Simulation summary

- gas-phase Al(CH₃CH(CH₃)O)(CH₃)₂ + CH₃CH₂OH → Al(CH₃CH(CH₃)O)(CH₃CH₂O)(CH₃) + CH₄: transition-state theory with Eckart tunneling on PBE0-D3(BJ)//ωB97X-D3(BJ) (remark: the same calculation in ωB97M-V missed its lab check on rates; overstated, as the saddle lies below the reactants) log10 of the rate constant in cm³ molecule⁻¹ s⁻¹ (100 °C, high-pressure limit) -13.1, log10 of the rate constant in cm³ molecule⁻¹ s⁻¹ (200 °C, high-pressure limit) -13.7, log10 of the rate constant in cm³ molecule⁻¹ s⁻¹ (300 °C, high-pressure limit) -14.1, log10 of the rate constant in cm³ molecule⁻¹ s⁻¹ (400 °C, high-pressure limit) -14.3
- gas-phase reaction Si(NH₂)₃(OCH₃) + NH₃ → Si(NH₂)₄ + CH₃OH: transition-state theory with Eckart tunneling on CCSD(T)//ωB97X-D3(BJ) (remark: the same calculation in ωB97M-V missed its lab check on rates) log10 of the rate constant in cm³ molecule⁻¹ s⁻¹ (100 °C, high-pressure limit) -31.4, log10 of the rate constant in cm³ molecule⁻¹ s⁻¹ (200 °C, high-pressure limit) -27.9, log10 of the rate constant in cm³ molecule⁻¹ s⁻¹ (300 °C, high-pressure limit) -25.5, log10 of the rate constant in cm³ molecule⁻¹ s⁻¹ (400 °C, high-pressure limit) -23.8
- the gas-phase ligand exchange SnCl2 + SiH2Cl2 → SnHCl + SiHCl3: transition-state theory with Eckart tunneling on PBE0-D3(BJ)//ωB97X-D3(BJ) (remark: not checked against measurements) log10 of the rate constant in cm³ molecule⁻¹ s⁻¹ (100 °C, high-pressure limit) -22.0, log10 of the rate constant in cm³ molecule⁻¹ s⁻¹ (200 °C, high-pressure limit) -20.5, log10 of the rate constant in cm³ molecule⁻¹ s⁻¹ (300 °C, high-pressure limit) -19.5, log10 of the rate constant in cm³ molecule⁻¹ s⁻¹ (400 °C, high-pressure limit) -18.8
- gas-phase reaction Co(acac)2 + SiH₂Cl₂ → Co(SiHCl₂)(acac) + Hacac, Hacac: acetylacetone (enol), acac: acetylacetonate: transition-state theory with Eckart tunneling on PW6B95-D3(BJ)//ωB97X-D3(BJ) (remark: not checked against measurements) log10 of the rate constant in cm³ molecule⁻¹ s⁻¹ (100 °C, high-pressure limit) -34.6, log10 of the rate constant in cm³ molecule⁻¹ s⁻¹ (200 °C, high-pressure limit) -30.4, log10 of the rate constant in cm³ molecule⁻¹ s⁻¹ (300 °C, high-pressure limit) -27.6, log10 of the rate constant in cm³ molecule⁻¹ s⁻¹ (400 °C, high-pressure limit) -25.6
- gas-phase ligand exchange Ti(N(CH3)2)3Cp + AlCl3 → Ti(N(CH3)2)2CpCl + Al(N(CH3)2)Cl2: transition-state theory with Eckart tunneling on ωB97M-V//ωB97X-D3(BJ) (remark: not checked against measurements; in ωB97M-V at 300 °C it's limited by collisions, so only an upper bound; overstated, as the saddle lies below the reactants) log10 of the rate constant in cm³ molecule⁻¹ s⁻¹ (100 °C, high-pressure limit) -9.6, log10 of the rate constant in cm³ molecule⁻¹ s⁻¹ (200 °C, high-pressure limit) -9.6, log10 of the rate constant in cm³ molecule⁻¹ s⁻¹ (300 °C, high-pressure limit) -9.5, log10 of the rate constant in cm³ molecule⁻¹ s⁻¹ (400 °C, high-pressure limit) -9.5
- gas-phase abstraction MoHCp(CO)3 + CH3 → MoCp(CO)3 + CH4: transition-state theory with Eckart tunneling on PW6B95-D3(BJ)//ωB97X-D3(BJ) (remark: not checked against measurements; overstated, as the saddle lies below the reactants) log10 of the rate constant in cm³ molecule⁻¹ s⁻¹ (100 °C, high-pressure limit) -12.3, log10 of the rate constant in cm³ molecule⁻¹ s⁻¹ (200 °C, high-pressure limit) -12.3, log10 of the rate constant in cm³ molecule⁻¹ s⁻¹ (300 °C, high-pressure limit) -12.3, log10 of the rate constant in cm³ molecule⁻¹ s⁻¹ (400 °C, high-pressure limit) -12.3
- the gas-phase oxidative addition Cu(hfac) + H2O → CuH(hfac)(OH), hfac: hexafluoroacetylacetonate: transition-state theory with Eckart tunneling on PW6B95-D3(BJ)//ωB97X-D3(BJ) (remark: the same calculation in ωB97M-V missed its lab check on rates; in ωB97M-V at 300 °C it's limited by the product's own Gibbs energy, so only an upper bound; a species has a lower, rearranged form; may be far slower at low pressure) log10 of the rate constant in cm³ molecule⁻¹ s⁻¹ (100 °C, high-pressure limit) -30.9, log10 of the rate constant in cm³ molecule⁻¹ s⁻¹ (200 °C, high-pressure limit) -27.2, log10 of the rate constant in cm³ molecule⁻¹ s⁻¹ (300 °C, high-pressure limit) -24.8, log10 of the rate constant in cm³ molecule⁻¹ s⁻¹ (400 °C, high-pressure limit) -23.0
- gas-phase reaction W(NH₂)F₅ + NH₃ → W(NH₂)₂F₄ + HF: transition-state theory with Eckart tunneling on PBE0-D3(BJ)//ωB97X-D3(BJ) (ωB97X-V for some structures) (remark: the same calculation in ωB97M-V missed its lab check on rates) log10 of the rate constant in cm³ molecule⁻¹ s⁻¹ (100 °C, high-pressure limit) -22.5, log10 of the rate constant in cm³ molecule⁻¹ s⁻¹ (200 °C, high-pressure limit) -20.7, log10 of the rate constant in cm³ molecule⁻¹ s⁻¹ (300 °C, high-pressure limit) -19.5, log10 of the rate constant in cm³ molecule⁻¹ s⁻¹ (400 °C, high-pressure limit) -18.6
- the gas-phase oxidative addition Ru(Me-amd)2(CO) + SiH2Cl2 → Ru(Me-amd)2(SiH2Cl)Cl(CO), Me-amd: N,N'-dimethylacetamidinate: transition-state theory with Eckart tunneling on ωB97M-V//ωB97X-D3(BJ) (remark: this method missed its lab check on rates; overstated, as the saddle lies below the reactants; may be far slower at low pressure; the pair may be trapped as a complex) log10 of the rate constant in cm³ molecule⁻¹ s⁻¹ (100 °C, high-pressure limit) -15.9, log10 of the rate constant in cm³ molecule⁻¹ s⁻¹ (200 °C, high-pressure limit) -16.0, log10 of the rate constant in cm³ molecule⁻¹ s⁻¹ (300 °C, high-pressure limit) -16.0, log10 of the rate constant in cm³ molecule⁻¹ s⁻¹ (400 °C, high-pressure limit) -16.0
- the gas-phase abstraction Mo(PhEt)2 + CH3 → Mo(cyclo[C(CH2CH2)CHCHCHCHCH])(PhEt) + CH4, PhEt: ethylbenzene: transition-state theory with Eckart tunneling on r²SCAN-D4//ωB97X-D3(BJ) (remark: not checked against measurements) log10 of the rate constant in cm³ molecule⁻¹ s⁻¹ (100 °C, high-pressure limit) -17.0, log10 of the rate constant in cm³ molecule⁻¹ s⁻¹ (200 °C, high-pressure limit) -16.2, log10 of the rate constant in cm³ molecule⁻¹ s⁻¹ (300 °C, high-pressure limit) -15.6, log10 of the rate constant in cm³ molecule⁻¹ s⁻¹ (400 °C, high-pressure limit) -15.1
- the gas-phase abstraction WH2Cp2 + Br → WHCp2 + HBr: transition-state theory with Eckart tunneling on PW6B95-D3(BJ)//ωB97X-D3(BJ) (remark: not checked against measurements; in ωB97M-V at 300 °C it's limited by collisions, so only an upper bound; overstated, as the saddle lies below the reactants; strong spin-orbit coupling is left out) log10 of the rate constant in cm³ molecule⁻¹ s⁻¹ (100 °C, high-pressure limit) -9.6, log10 of the rate constant in cm³ molecule⁻¹ s⁻¹ (200 °C, high-pressure limit) -9.5, log10 of the rate constant in cm³ molecule⁻¹ s⁻¹ (300 °C, high-pressure limit) -9.5, log10 of the rate constant in cm³ molecule⁻¹ s⁻¹ (400 °C, high-pressure limit) -9.4
- gas-phase oxidative addition WCp2 + CH3OH → WH(CH3O)Cp2: transition-state theory with Eckart tunneling on PW6B95-D3(BJ)//ωB97X-D3(BJ) (remark: the same calculation in ωB97M-V missed its lab check on rates; needs a change of spin, so may be far slower; another path, which needs no crossing of spins, may set the rate; may be far slower at low pressure; strong spin-orbit coupling is left out) log10 of the rate constant in cm³ molecule⁻¹ s⁻¹ (100 °C, singlet path, high-pressure limit) -16.5, log10 of the rate constant in cm³ molecule⁻¹ s⁻¹ (200 °C, singlet path, high-pressure limit) -16.2, log10 of the rate constant in cm³ molecule⁻¹ s⁻¹ (300 °C, singlet path, high-pressure limit) -15.9, log10 of the rate constant in cm³ molecule⁻¹ s⁻¹ (400 °C, singlet path, high-pressure limit) -15.6
- the gas-phase protolysis SiH(N(CH3)2)3 + HCl → SiHCl(N(CH3)2)2 + HN(CH3)2: transition-state theory with Eckart tunneling on ωB97M-V//ωB97X-D3(BJ) (remark: this method missed its lab check on rates; overstated, as the saddle lies below the reactants) log10 of the rate constant in cm³ molecule⁻¹ s⁻¹ (100 °C, high-pressure limit) -15.3, log10 of the rate constant in cm³ molecule⁻¹ s⁻¹ (200 °C, high-pressure limit) -15.0, log10 of the rate constant in cm³ molecule⁻¹ s⁻¹ (300 °C, high-pressure limit) -14.8, log10 of the rate constant in cm³ molecule⁻¹ s⁻¹ (400 °C, high-pressure limit) -14.6
- gas-phase reaction of RhF₆ with CH₃CH(CH₃)OH to form Rh(CH₃CH(CH₃)O)F₅ by proton transfer and HF elimination: transition-state theory with Eckart tunneling on ωB97M-V//ωB97X-D3(BJ) (remark: this method missed its lab check on rates; in ωB97M-V at 300 °C it's limited by collisions, so only an upper bound; needs a change of spin, so may be far slower; overstated, as the saddle lies below the reactants) log10 of the rate constant in cm³ molecule⁻¹ s⁻¹ (100 °C, quartet path, high-pressure limit) -9.5, log10 of the rate constant in cm³ molecule⁻¹ s⁻¹ (200 °C, quartet path, high-pressure limit) -9.4, log10 of the rate constant in cm³ molecule⁻¹ s⁻¹ (300 °C, quartet path, high-pressure limit) -9.4, log10 of the rate constant in cm³ molecule⁻¹ s⁻¹ (400 °C, quartet path, high-pressure limit) -9.4
- gas-phase abstraction Pt(CH3)2(cod) + NH2 → Pt(cyclo[CH2CH2CHCHCH2CHCHCH])(CH3)2 + NH3, cod: 1,5-cyclooctadiene: transition-state theory with Eckart tunneling on PBE0-D3(BJ)//ωB97X-D3(BJ) (remark: not checked against measurements) log10 of the rate constant in cm³ molecule⁻¹ s⁻¹ (100 °C, high-pressure limit) -13.3, log10 of the rate constant in cm³ molecule⁻¹ s⁻¹ (200 °C, high-pressure limit) -13.2, log10 of the rate constant in cm³ molecule⁻¹ s⁻¹ (300 °C, high-pressure limit) -13.1, log10 of the rate constant in cm³ molecule⁻¹ s⁻¹ (400 °C, high-pressure limit) -13.1
- homogeneous gas reaction in which VCl₄ and Si₂H₆ swap ligands to yield VHCl₃ and SiH₃SiH₂Cl: transition-state theory with Eckart tunneling on CCSD(T)//ωB97X-D3(BJ) (remark: not checked against measurements; its basis overbinds saddles with such heavy atoms, so the barrier is probably too low) log10 of the rate constant in cm³ molecule⁻¹ s⁻¹ (100 °C, high-pressure limit) -29.0, log10 of the rate constant in cm³ molecule⁻¹ s⁻¹ (200 °C, high-pressure limit) -25.8, log10 of the rate constant in cm³ molecule⁻¹ s⁻¹ (300 °C, high-pressure limit) -23.7, log10 of the rate constant in cm³ molecule⁻¹ s⁻¹ (400 °C, high-pressure limit) -22.2